Calculated properties

compound; space group; method; K0 [GPa]
monoclinic chromium manganese silicide (CrMnSi2); P2_1, #4; DFT-r2SCAN; 198
B3 MgTe; -; r2SCAN+rVV10; 39
orthorhombic barium scandium telluride (BaSc2Te4); Pnma, #62; r2SCAN+rVV10; 48
hexagonal Fe6Si2B; P-62m, #189; DFT-r2SCAN; 208
tetragonal barium iron oxide (Ba3Fe2O6); I4/mmm, #139; r2SCAN+U; 105
tetragonal SrCuSeF; P4/nmm, #129; DFT-r2SCAN; 66
perovskite TbCrO3; -; DFT-r2SCAN; 210
orthorhombic cesium sodium antimonide (Cs2NaSb); Cmcm, #63; r2SCAN+rVV10; 12
Hf2GaSi; Amm2; DFT-r2SCAN; 146
monoclinic Ba2Pd(AsO4)2; C2/m, #12; r2SCAN+rVV10; 61
Sn2Se3; P-3m1; DFT-r2SCAN; 28
monoclinic lanthanum molybdenum oxide (LaMo2O6); P2_1, #4; r2SCAN+U; 131
TaNb2W2; Cmcm; DFT-r2SCAN; 230
tetragonal potassium manganese vanadium oxide (K2MnV2O7); P-42_1m, #113; r2SCAN+U; 39
cubic cadmium scandium oxide (CdSc2O4); Fd-3m, #227; DFT-r2SCAN; 156
orthorhombic hafnium nickel silicide (Hf2Ni2Si3); Cmcm, #63; DFT-r2SCAN; 180
cubic scandium zirconium nitride (ScZr6N8); Fm-3m, #225; DFT-r2SCAN; 239
hexagonal lanthanum iridium germanide (LaIr3Ge2); P6/mmm, #191; DFT-r2SCAN; 194
tetragonal Fe2TeO6; P4_2/mnm, #136; r2SCAN+U; 203
tetragonal titanium arsenide (Ti2As); I4/mmm, #139; DFT-r2SCAN; 144
monoclinic V3Si2O8; P2_1/c, #14; DFT-r2SCAN; 138
LiPtH3; Cmcm; DFT-r2SCAN; 25
B19 MoIr; -; DFT-r2SCAN; 332
orthorhombic manganese cobalt germanide (Mn2CoGe); Imm2, #44; DFT-r2SCAN; 115